rhombohedral Y2Si7O2 in R-3m by DFT-r2SCAN → average sound velocity vm 4.86 km/s, fastest elastic wave speed in any crystal direction 7.90 km/s, minimum sound velocity over all directions 4.08 km/s, acoustic impedance Z (polycrystal) 24.8 MRayl, minimum lattice thermal conductivity at 300 K (Cahill model) 1.07 W/mK
triclinic Mg11Ba2Tl2Sb2F34 in P-1 by DFT-r2SCAN → average sound velocity vm 3.00 km/s, fastest elastic wave speed in any crystal direction 5.08 km/s, minimum sound velocity over all directions 2.52 km/s, acoustic impedance Z (polycrystal) 22.1 MRayl, minimum lattice thermal conductivity at 300 K (Cahill model) 0.93 W/mK
tetragonal MgGeTeO6 in P42nm by DFT-r2SCAN → average sound velocity vm 4.96 km/s, fastest elastic wave speed in any crystal direction 8.80 km/s, minimum sound velocity over all directions 3.18 km/s, acoustic impedance Z (polycrystal) 45.2 MRayl, minimum lattice thermal conductivity at 300 K (Cahill model) 1.48 W/mK
orthorhombic scandium aluminate in Pbcn by DFT-r2SCAN → average sound velocity vm 4.98 km/s, fastest elastic wave speed in any crystal direction 8.82 km/s, minimum sound velocity over all directions 3.85 km/s, acoustic impedance Z (polycrystal) 27.8 MRayl, minimum lattice thermal conductivity at 300 K (Cahill model) 1.37 W/mK
Pt2SnO6 in Pm by DFT-r2SCAN → average sound velocity vm 2.10 km/s, fastest elastic wave speed in any crystal direction 6.60 km/s, minimum sound velocity over all directions 0.88 km/s, acoustic impedance Z (polycrystal) 36.7 MRayl, minimum lattice thermal conductivity at 300 K (Cahill model) 0.83 W/mK
orthorhombic BaLiN in Pnma by r2SCAN+rVV10 → average sound velocity vm 1.54 km/s, fastest elastic wave speed in any crystal direction 4.54 km/s, minimum sound velocity over all directions 0.93 km/s, acoustic impedance Z (polycrystal) 17.0 MRayl, minimum lattice thermal conductivity at 300 K (Cahill model) 0.50 W/mK
orthorhombic Cu2BaO4 in Fmmm by r2SCAN+U → average sound velocity vm 2.25 km/s, fastest elastic wave speed in any crystal direction 7.25 km/s, minimum sound velocity over all directions 1.21 km/s, acoustic impedance Z (polycrystal) 21.9 MRayl, minimum lattice thermal conductivity at 300 K (Cahill model) 0.73 W/mK
ordoñezite (zinc antimonate) by DFT-r2SCAN → average sound velocity vm 4.18 km/s, fastest elastic wave speed in any crystal direction 7.91 km/s, minimum sound velocity over all directions 2.61 km/s, acoustic impedance Z (polycrystal) 46.3 MRayl, minimum lattice thermal conductivity at 300 K (Cahill model) 1.29 W/mK
monoclinic MnBiPbO4 in P21/c by r2SCAN+U → average sound velocity vm 1.73 km/s, fastest elastic wave speed in any crystal direction 4.00 km/s, minimum sound velocity over all directions 0.81 km/s, acoustic impedance Z (polycrystal) 23.9 MRayl, minimum lattice thermal conductivity at 300 K (Cahill model) 0.52 W/mK
tetragonal MgCa2SiTe in P4/nmm by DFT-r2SCAN → average sound velocity vm 3.47 km/s, fastest elastic wave speed in any crystal direction 5.49 km/s, minimum sound velocity over all directions 2.94 km/s, acoustic impedance Z (polycrystal) 16.5 MRayl, minimum lattice thermal conductivity at 300 K (Cahill model) 0.66 W/mK
NiO2 in Fd-3m by r2SCAN+U → average sound velocity vm 4.20 km/s, fastest elastic wave speed in any crystal direction 7.00 km/s, minimum sound velocity over all directions 3.19 km/s, acoustic impedance Z (polycrystal) 33.2 MRayl, minimum lattice thermal conductivity at 300 K (Cahill model) 1.37 W/mK
PaTa2B3O12 in C2/c by DFT-r2SCAN → average sound velocity vm 4.47 km/s, fastest elastic wave speed in any crystal direction 8.61 km/s, minimum sound velocity over all directions 2.82 km/s, acoustic impedance Z (polycrystal) 59.2 MRayl, minimum lattice thermal conductivity at 300 K (Cahill model) 1.47 W/mK
orthorhombic PdCuO2 in Pmna by r2SCAN+U → average sound velocity vm 2.57 km/s, fastest elastic wave speed in any crystal direction 7.26 km/s, minimum sound velocity over all directions 1.49 km/s, acoustic impedance Z (polycrystal) 40.6 MRayl, minimum lattice thermal conductivity at 300 K (Cahill model) 0.98 W/mK
cubic HgSrBaGe in F-43m by DFT-r2SCAN → average sound velocity vm 2.06 km/s, fastest elastic wave speed in any crystal direction 3.21 km/s, minimum sound velocity over all directions 1.81 km/s, acoustic impedance Z (polycrystal) 20.2 MRayl, minimum lattice thermal conductivity at 300 K (Cahill model) 0.37 W/mK
orthorhombic lithium disilicate in Imm2 by DFT-r2SCAN → average sound velocity vm 3.99 km/s, fastest elastic wave speed in any crystal direction 11.17 km/s, minimum sound velocity over all directions 1.91 km/s, acoustic impedance Z (polycrystal) 18.0 MRayl, minimum lattice thermal conductivity at 300 K (Cahill model) 1.34 W/mK
3R-copper(I) aluminate by r2SCAN+U → average sound velocity vm 4.32 km/s, fastest elastic wave speed in any crystal direction 10.71 km/s, minimum sound velocity over all directions 2.63 km/s, acoustic impedance Z (polycrystal) 39.0 MRayl, minimum lattice thermal conductivity at 300 K (Cahill model) 1.43 W/mK